First-principles data

hexagonal Co2GePd2Si (space group P-6m2) by DFT (PBE) (remark: not the ground state; doubtful: it includes the strain energy of another functional's geometry) => energy of formation -0.10 eV/atom